Computed values

At the GGA-PBEsol level, MnCoLi2 (space group P4/mmm) shows a N(E) within ~0.2 eV of E_F of 0.654 states/eV per atom, a mean Fermi velocity ⟨v_F⟩ of 3.121 10⁵ m/s, a spin polarization near the Fermi level of 2.52 %, a maximum spin magnetic moment on a single atom of 3.019 μ_B, a magnetocrystalline anisotropy energy (MAE, easy axis positive) of 0.001 meV atom⁻¹ and a K_u of 0.012 MJ/m³. According to rev-vdW-DF2, Hf2TiSe4Te2 (space group C2/m, no. 12) has a ΔH_f of -1.10 eV per atom. According to SCAN, Zr3Ti3C2N4 (space group Pmm2) has a N(E) within ~0.4 eV of E_F of 0.328 states/eV per atom. At the GGA-PBEsol level, Ta8Re (space group I4/mmm, no. 139) shows a theoretical density of 17.50 g/cc, a mean NN distance of 2.789 Å, a lattice parameter a of 9.796 Å, a c-axis length of 3.231 Å and an average first-shell bond length around the Ta site of 2.938 Å.